Calculated properties

Compound, Space group, Case, Theory, Result, experiment
Cs₃LuV₂O₈, "P3̄m1, no. 164", -, PBE+U, average volume per atom 20 Å3/atom, -
wurtzite aluminum antimonide, -, biaxially strained by +2.4% in the (112̄0) plane, PBE, calculated minimum direct band gap 0.779 eV, "unstrained AlSb (zincblende, F-43m): smallest direct gap = 2.22 eV (298 K, electroreflectance)"